DFT results

| compound | method | γ_int [J/m2] |
|---|---|---|
| Au3Zn on 4H-SiC(000-1) | r²SCAN | 1.61 |
| PtSi in contact with Si(001), with Pd segregated at the interface | r²SCAN | 0.59 |
| ScGa2 in contact with CdTe(001) | r²SCAN | 0.32 |
| TiRh3 in contact with AlGaN2(000-1) | r²SCAN | 1.55 |
| ZrB2 in contact with Ge(111) | r²SCAN | 1.70 |
| VNi2Ga in contact with Cd2SeTe(001) | r²SCAN | 0.88 |
| MoSi2 in contact with BeTe(110) | r²SCAN | 2.09 |
| CrB on 4H-SiC(000-1) | r²SCAN | 3.08 |
| TiGe2 in contact with Ga2AsP(001) | r²SCAN | 0.91 |
| Ru2P in contact with Ge(110) | r²SCAN | 0.57 |
| Mg in contact with InP(001) | r²SCAN | -0.36 |
| Pd5B2 in contact with 6H-SiC(000-1) | r²SCAN | 1.31 |
| Hf2Au in contact with BeTe(001) | r²SCAN | 0.75 |
| Er3Si5 in contact with Si(110), with Zr segregated at the interface | r²SCAN | 0.07 |
| PdSi in contact with Si(001), with B segregated at the interface | r²SCAN | 1.05 |
| ZrIr2 in contact with Ge(110) | r²SCAN | 0.36 |
| ScGe on AlN(0001) | r²SCAN | 1.81 |
| Pt2Si in contact with Ge(111) | r²SCAN | -0.11 |
| Y5Si3 in contact with Si(001), with Se segregated at the interface | r²SCAN | -0.34 |
| Na in contact with Si(110) | r²SCAN | 0.45 |
| HfSi on Si(001) | r²SCAN | 1.82 |
| Pt2Si in contact with Si(001), with Al segregated at the interface | r²SCAN | 0.49 |
| Zr2Si in contact with Si(110), with Au segregated at the interface | r²SCAN | 0.56 |
| Au in contact with BeTe(110) | r²SCAN | 0.88 |